crystal & symmetry & functional & electronic DOS in a window of about ±0.2 eV centered on the Fermi energy [states/eV per atom] \\
\hline
W3B2 & P4/mbm & r2SCAN+SOC & 0.388 \\